Simulation summary

1. MoTe2, As substituting for Te in a sheet, 7.14% As: DFT-PBEsol (remark: doubtful: the moment doesn't fit the electron count, so bands are partly filled on this k-mesh) total spin moment per cell 0.554 Bohr magnetons, largest local magnetic moment (spin contribution) 0.097 Bohr magnetons
2. Ge3Si3N8 in R3, neutral N interstitial, 28-atom cell: DFT-PBEsol total spin moment per cell 1 Bohr magnetons, largest local magnetic moment (spin contribution) 0.168 Bohr magnetons
3. moissanite-6H (silicon carbide), silicon-site phosphorus (PSi) (site 1 of 3), substituted fraction x = 1/24: RPBE (remark: doubtful) total spin moment per cell 0.216 Bohr magnetons, largest local magnetic moment (spin contribution) 0.024 Bohr magnetons
4. LuScSi2O7 in C2, oxygen-site chlorine (ClO) (site 3 of 4), substituted fraction x = 1/21: r2SCAN+rVV10 total spin moment per cell 1 Bohr magnetons, largest local magnetic moment (spin contribution) 0.196 Bohr magnetons